{"compound": "Cu₂Ni₃Co", "space_group": "P3m1", "method": "EAM (force field)", "remark": "without LO-TO splitting", "highest zone-center phonon frequency [cm-1]": 311}
{"compound": "Ni₆RhZr₂", "space_group": "C2/m", "method": "SevenNet-l3i5 (machine-learned potential)", "remark": "without LO-TO splitting", "highest zone-center phonon frequency [cm-1]": 351}
{"compound": "PdMgSrBa", "space_group": "R3m", "method": "GGA-PBEsol", "remark": "without LO-TO splitting", "highest zone-center phonon frequency [cm-1]": 260}
{"compound": "Ba3Pd2Zn4", "space_group": "C2/m", "method": "PET-OMat-S (machine-learned potential)", "remark": "without LO-TO splitting", "highest zone-center phonon frequency [cm-1]": 149}
{"compound": "YLa₄Se₅", "space_group": "I4/mmm", "method": "GGA-PBEsol", "remark": "without LO-TO splitting", "highest zone-center phonon frequency [cm-1]": 196}
{"compound": "Zn₂CdPbSe₄", "space_group": "I-4", "method": "MACE-MPA-0+D3(BJ) (machine-learned potential)", "remark": "without LO-TO splitting", "highest zone-center phonon frequency [cm-1]": 202}
{"compound": "TiCoGe", "space_group": "Pnma", "method": "PET-OMat-S (machine-learned potential)", "remark": "without LO-TO splitting", "highest zone-center phonon frequency [cm-1]": 309}
{"compound": "ordered Cd₀.₈Zn₀.₂Se", "space_group": "R3m", "method": "Stillinger-Weber (force field)", "remark": "without LO-TO splitting", "highest zone-center phonon frequency [cm-1]": 310}